Computed values

Task: estimate the r2SCAN result for NaCaIrH6 (F-43m).
Answer: calculated density 4.70 g/cm^3, energy above the convex hull of competing phases -59 meV/atom and cohesive energy of the solid 3.35 eV atom⁻¹